DFT results

Sn incorporated on the C sublattice in β-SiC (charge state +2, 2 unpaired electrons, free-carrier scattering neglected) was studied in PBEsol (partly with r2SCAN force constants) + T-matrix and Boltzmann transport (remark: the same calculation in r2SCAN missed its lab check on dopants that give free carriers; the defect's scattering is probably a little low; leaves out scattering by the defect's spin or reorientation; may not be converged in the phonon mesh; rough, as it's largely extrapolated to long waves; rough, as its electronic state depends on the k-points), where its lattice thermal conductivity at 300 K (1e21 defects/cm³) equals 41.9 W/(m K).
An interstitial C atom in cubic In<sub>2</sub>O<sub>3</sub> (q = +4, defect density 1×10²⁰ cm⁻³, without phonon-carrier scattering) was studied in r2SCAN + T-matrix and Boltzmann transport (remark: this method missed its lab check on dopants that give free carriers; the defect's scattering is probably a little low), where its lattice thermal conductivity at 300 K (with only the defect's force-constant change, as if it had no mass) equals 8.74 W/(m K).
An interstitial As atom in monoclinic HfO<sub>2</sub> (charge state +3, free-carrier scattering neglected, defect concentration 1×10²⁰ cm⁻³, lattice parameters a < b < c) was studied in HSE06 (partly with r2SCAN force constants) + T-matrix and Boltzmann transport (remark: the same calculation in r2SCAN missed its lab check on dopants that give free carriers; the defect's scattering is probably a little low; the host's anharmonic force constants fit less well than usual), where its lattice thermal conductivity at 300 K (along a) equals 9.87 W/(m K), its lattice thermal conductivity at 300 K (along b) equals 10.2 W/(m K) and its lattice thermal conductivity at 300 K (perpendicular to a and b) equals 8.51 W/(m K).
Within r2SCAN + T-matrix and Boltzmann transport, an interstitial Fe atom in wurtzite GaN (q = +3, 5 unpaired e⁻, directional avg., excl. free-carrier scattering) (remark: this method missed its lab check on dopants that give free carriers; the defect's scattering is probably a little low; leaves out scattering by the defect's spin or reorientation) is found to have a lattice thermal conductivity at 300 K (1e17 defects/cm³) of 240 W/(m K), a lattice thermal conductivity at 300 K (1e18 defects/cm³) of 233 W/(m K), a lattice thermal conductivity at 300 K (1e19 defects/cm³) of 189 W/(m K), a lattice thermal conductivity at 300 K (1e20 defects/cm³) of 97.9 W/(m K) and a lattice thermal conductivity at 300 K (1e21 defects/cm³) of 39.4 W/(m K).
An interstitial Ti atom in cubic BAs (F-43m) (charge state +1, 3 unpaired electrons, free-carrier scattering neglected) was studied in HSE06 (partly with r2SCAN force constants) + T-matrix and Boltzmann transport (remark: the same calculation in r2SCAN missed its lab check on dopants that give free carriers; leaves out scattering by the defect's spin or reorientation), where its lattice thermal conductivity at 300 K (1e17 defects/cm³) equals 1560 W/(m K), its lattice thermal conductivity at 300 K (1e18 defects/cm³) equals 1150 W/(m K), its lattice thermal conductivity at 300 K (1e19 defects/cm³) equals 430 W/(m K), its lattice thermal conductivity at 300 K (1e20 defects/cm³) equals 139 W/(m K) and its lattice thermal conductivity at 300 K (1e21 defects/cm³) equals 58.0 W/(m K).
In on Zn's site in ZnTe (F-43m) (charge +1, no free-carrier scattering, 1e20 defects/cm³) was studied in r2SCAN + T-matrix and Boltzmann transport (remark: this method missed its lab check on dopants that give free carriers; the defect's scattering is probably a little low; the change in the bonds probably reaches beyond the atoms calculated), where its lattice thermal conductivity at 300 K (free paths limited by boundaries to 20 nm) equals 2.81 W/(m K), its lattice thermal conductivity at 300 K (free paths limited by boundaries to 100 nm) equals 5.91 W/(m K) and its lattice thermal conductivity at 300 K (free paths limited by boundaries to 1000 nm) equals 11.4 W/(m K).
Within r2SCAN + T-matrix and Boltzmann transport, O incorporated on the Sb sublattice in B3 AlSb (q = +1, O relaxed off-site, no electron–phonon scattering, defect density 1e20 cm⁻³) (remark: this method missed its lab check on dopants that give free carriers; the defect's scattering is probably a little low) is found to have a lattice thermal conductivity at 300 K (with only the defect's force-constant change) of 13.5 W/(m K).
W incorporated on the In sublattice in GaInZnO<sub>4</sub> (R3m) (ordered cell, defect charge +2, 1 unpaired e⁻, free-carrier scattering omitted, n<sub>d</sub> = 1e20 cm⁻³, isotropic average) was studied in r2SCAN + T-matrix and Boltzmann transport (remark: this method missed its lab check on dopants that give free carriers; the defect's scattering is probably a little low; leaves out scattering by the defect's spin or reorientation; the change in the bonds probably reaches beyond the atoms calculated; the real, disordered material conducts heat much less well), where its lattice thermal conductivity at 300 K (with only the defect's force-constant change) equals 18.3 W/(m K).
Ba incorporated on the Ga sublattice in β-Ga<sub>2</sub>O<sub>3</sub> (C2/m) (Ga tetrahedral site, q = -1, defect density 1e20 cm⁻³, without phonon–carrier scattering, orientation-averaged) was studied in HSE06 (partly with r2SCAN force constants) + T-matrix and Boltzmann transport (remark: the same calculation in r2SCAN missed its lab check on dopants that give free carriers; the defect's scattering is probably a little low), where its lattice thermal conductivity at 300 K (with only the defect's force-constant change) equals 10.2 W/(m K).
An interstitial Na atom in diamond (C) (q = -1, defect density 1×10²⁰ cm⁻³, without phonon-carrier scattering) was studied in r2SCAN + T-matrix and Boltzmann transport (remark: this method missed its lab check on dopants that give free carriers), where its lattice thermal conductivity at 300 K (with only the defect's force-constant change, as if it had no mass) equals 533 W/(m K).
Vanadium incorporated on the Al sublattice in alpha-Al<sub>2</sub>O<sub>3</sub> (neutral defect with 2 unpaired electrons, concentration 1 × 10²⁰ cm⁻³, directionally averaged) was studied in PBEsol (partly with r2SCAN force constants) + T-matrix and Boltzmann transport (remark: the same calculation in r2SCAN missed its lab check; leaves out scattering by the defect's spin or reorientation; sensitive to a small gap between the defect's levels), where its lattice thermal conductivity at 300 K (free paths limited by boundaries to 20 nm) equals 11.7 W/(m K), its lattice thermal conductivity at 300 K (free paths limited by boundaries to 100 nm) equals 19.1 W/(m K) and its lattice thermal conductivity at 300 K (free paths limited by boundaries to 1000 nm) equals 28.0 W/(m K).
Mn incorporated on the Zn sublattice in B4 ZnO (charge state +1, 4 unpaired electrons, free-carrier scattering neglected, defect concentration 1 × 10²⁰ cm⁻³, directionally averaged) was studied in r2SCAN + T-matrix and Boltzmann transport (remark: this method missed its lab check on dopants that give free carriers; leaves out scattering by the defect's spin or reorientation), where its lattice thermal conductivity at 300 K (with only the defect's mass change) equals 47.7 W/(m K).
Ni on Si's site in diamond cubic Si (Fd-3m) (charge -1, 1 unpaired electron, no free-carrier scattering, 1e20 defects/cm³) was studied in HSE06 (partly with r2SCAN force constants) + T-matrix and Boltzmann transport (remark: the same calculation in r2SCAN missed its lab check on dopants that give free carriers; leaves out scattering by the defect's spin or reorientation; rough, as its electronic state depends on the k-points), where its lattice thermal conductivity at 300 K (with only the defect's mass change) equals 127 W/(m K) and its lattice thermal conductivity at 300 K (with only the defect's force-constant change) equals 39.2 W/(m K).
An interstitial C atom in zinc blende BP (F-43m) (charge-neutral) was studied in PBEsol (partly with r2SCAN force constants) + T-matrix and Boltzmann transport (remark: the same calculation in r2SCAN missed its lab check; from a small supercell, whose images affect the defect strongly; the force constants are rough), where its lattice thermal conductivity at 300 K (1e17 defects/cm³) equals 486 W/(m K), its lattice thermal conductivity at 300 K (1e18 defects/cm³) equals 432 W/(m K), its lattice thermal conductivity at 300 K (1e19 defects/cm³) equals 283 W/(m K) and its lattice thermal conductivity at 300 K (1e20 defects/cm³) equals 115 W/(m K).
Within HSE06 (partly with r2SCAN force constants) + T-matrix and Boltzmann transport, Mg on Sn's site in rutile SnO2 (P42/mnm) (charge -1, 1 unpaired electron, no free-carrier scattering, 1e20 defects/cm³) (remark: the same calculation in r2SCAN missed its lab check on dopants that give free carriers; the defect's scattering is probably a little low; leaves out scattering by the defect's spin or reorientation; the change in the bonds probably reaches beyond the atoms calculated) is found to have a lattice thermal conductivity at 300 K (perpendicular to c) of 29.0 W/(m K) and a lattice thermal conductivity at 300 K (along c) of 41.9 W/(m K).
Within PBEsol (partly with r2SCAN force constants) + T-matrix and Boltzmann transport, Ta incorporated on the Al sublattice in w-AlN (q = +1, spin 1/2, defects at 1×10²⁶ m⁻³, phonon-electron scattering omitted, mean over crystal directions) (remark: the same calculation in r2SCAN missed its lab check on dopants that give free carriers; the defect's scattering is probably a little low; leaves out scattering by the defect's spin or reorientation; from a small supercell, whose images affect the defect strongly; the force constants are rough; sensitive to a small gap between the defect's levels) is found to have a lattice thermal conductivity at 300 K (with only the defect's force-constant change) of 153 W/(m K).